Calculated properties

## Ir(111) precovered with 11.2 Al/nm² and bearing adsorbed Ir(C2H4)2(acac), 1.61 nm² cell, acac: acetylacetonate
rev-vdW-DF2 results
remark: the surface itself rearranges; an adsorbed state may be short-lived; the search may have missed a lower arrangement of the layer
minimum bond length from adsorbed-species iridium to surface aluminum: 2.58 Å
minimum bond length from adsorbed-species oxygen to surface aluminum: 1.79 Å
minimum bond length from adsorbed-species carbon to surface aluminum: 2.03 Å
longest Ir–C bond in the adsorbed species: 2.31 Å
maximum C-C bond length within the adsorbate: 1.55 Å
longest C–O bond in the adsorbed species: 1.55 Å